DFT results

According to LAK + Landauer transport, Mg at the symmetric Σ9 (221)[1-10] tilt GB in Rh (fcc) (substituting for Rh, 2.31 solute atoms per nm²) (remark: the same calculation in r2SCAN missed its lab check on pure metals' clean boundaries; may not be converged) has a specific resistance added to the clean boundary's of 0.11 fΩ m², a specific resistance of 0.507 fΩ m², a mean electron reflection probability of 53.5 % and a Landauer conductance per area of 1.057 ×10¹⁵ S/m².
According to LAK + Landauer transport, W substituting for Ru at the Σ5 (210)[001] symmetric tilt grain boundary in CsCl-type RuAl (2.51 solute atoms per nm²) (remark: the same calculation in r2SCAN missed its lab check on pure metals' clean boundaries; the solute changed the boundary's structure; may not be converged) has a specific resistance added to the clean boundary's of 1.39 fΩ m², a specific resistance of 3.33 fΩ m², a mean electron reflection probability of 81.6 % and a Landauer conductance per area of 0.2447 ×10¹⁵ S/m².
According to PBEsol + Landauer transport, Mo substituting for Sc at the Σ5 (310)[001] symmetric tilt grain boundary in L12 Al3Sc (1.89 solute atoms per nm²) (remark: the same calculation in r2SCAN missed its lab check on pure metals' clean boundaries; may not be converged) has a specific resistance added to the clean boundary's of 0.16 fΩ m², a specific resistance of 1.92 fΩ m², a mean electron reflection probability of 52.7 % and a Landauer conductance per area of 0.2748 ×10¹⁵ S/m².
According to LAK + Landauer transport, (101)-twinned MnP-type NiSi with Ni replaced by W at the twin boundary (0.99 solute atoms per nm²) (remark: the same calculation in r2SCAN missed its lab check on pure metals' clean boundaries; a lower structure may exist; may not be converged) has a specific resistance added to the clean boundary's of 0.33 fΩ m², a specific resistance of 2.09 fΩ m², a mean electron reflection probability of 56.3 % and a Landauer conductance per area of 0.2700 ×10¹⁵ S/m².
At the LAK + Landauer transport level, Ru at the Σ5 (001) twist grain boundary in fcc Ir (substituting for Ir, 1.35 solute atoms per nm²) (remark: the same calculation in r2SCAN missed its lab check on pure metals' clean boundaries; may not be converged) shows a specific resistance added to the clean boundary's of 0.014 fΩ m², a specific resistance of 0.638 fΩ m², a mean electron reflection probability of 55.9 % and a Landauer conductance per area of 0.8775 ×10¹⁵ S/m².
According to PBEsol + Landauer transport, hydrogen at the Σ19 (331)[1-10] symmetric tilt grain boundary in fcc copper (interstitial, 0.9 solute atoms per nm²) (remark: the same calculation in r2SCAN missed its lab check on pure metals' clean boundaries; may not be converged) has a specific resistance added to the clean boundary's of 0.012 fΩ m², a specific resistance of 0.264 fΩ m², a mean electron reflection probability of 23.4 % and a Landauer conductance per area of 0.8868 ×10¹⁵ S/m².
At the PBEsol + Landauer transport level, Ag substituting for Cu at the Σ5 (310)[001] symmetric tilt grain boundary in θ-CuAl2 (2.2 solute atoms per nm²) (remark: the same calculation in r2SCAN missed its lab check on pure metals' clean boundaries; may include another fault beside the boundary; may not be converged) shows a specific resistance added to the clean boundary's of 0.007 fΩ m², a specific resistance of 0.454 fΩ m², a mean electron reflection probability of 30.2 % and a Landauer conductance per area of 0.6666 ×10¹⁵ S/m².
At the LAK + Landauer transport level, Ti at the Σ5(001) twist GB in fcc Al (substituting for Al, 1.25 solute atoms per nm²) (remark: the same calculation in r2SCAN missed its lab check on pure metals' clean boundaries; the solute changed the boundary's structure; may not be converged) shows a specific resistance added to the clean boundary's of 0.129 fΩ m², a specific resistance of 0.431 fΩ m², a mean electron reflection probability of 38.3 % and a Landauer conductance per area of 0.8875 ×10¹⁵ S/m².
According to PBEsol + Landauer transport, W substituting for Si at the (131) twin boundary in C54 TiSi2 (1.37 solute atoms per nm², with a the shortest axis and c the longest) (remark: the same calculation in r2SCAN missed its lab check on pure metals' clean boundaries; may not be converged) has a specific resistance added to the clean boundary's of 0 fΩ m², a specific resistance of 1.92 fΩ m², a mean electron reflection probability of 54.5 % and a Landauer conductance per area of 0.2834 ×10¹⁵ S/m².
According to r2SCAN + Landauer transport, Ti at the Σ9 (114)[1-10] symmetric tilt grain boundary in bcc W (substituting for W, 2.35 solute atoms per nm²) (remark: this method missed its lab check on pure metals' clean boundaries; may not be converged) has a specific resistance added to the clean boundary's of -0.040 fΩ m², a specific resistance of 1.29 fΩ m², a mean electron reflection probability of 52.8 % and a Landauer conductance per area of 0.4107 ×10¹⁵ S/m².
According to PBEsol + Landauer transport, interstitial O at the (112)[1-10] symmetric tilt grain boundary in C11b MoSi2 (1.22 solute atoms per nm²) (remark: the same calculation in r2SCAN missed its lab check on pure metals' clean boundaries; may not be converged; sensitive to the cell, as the crystal has few channels) has a specific resistance added to the clean boundary's of -4.6 fΩ m², a specific resistance of 9.11 fΩ m², a mean electron reflection probability of 56.8 % and a Landauer conductance per area of 0.06232 ×10¹⁵ S/m².
At the r2SCAN + Landauer transport level, Ti on the Si site at the Σ9 (221)[1-10] symmetric tilt GB in CaF₂-type CoSi2 (2.36 solute atoms per nm²) (remark: this method missed its lab check on pure metals' clean boundaries; the solute changed the boundary's structure; may not be converged) shows a specific resistance added to the clean boundary's of 0.62 fΩ m², a specific resistance of 2.60 fΩ m², a mean electron reflection probability of 67.8 % and a Landauer conductance per area of 0.2612 ×10¹⁵ S/m².